Calculated properties

orthorhombic YAlB4 (Pbam) by r2SCAN meta-GGA => shear modulus μ 158 GPa, elastic modulus (E) 367 GPa
monoclinic LiHf2O3(BO3) (P21/c) by r2SCAN meta-GGA => D_calc 7.43 g cm⁻³, cohesive energy per atom 7.02 eV per atom
Mn4Ir2Si (Pmmm) by r2SCAN meta-GGA => bulk modulus 146 GPa
Zr3I4Br2 (P31m) by r2SCAN meta-GGA => average volume per atom 33 A^3/atom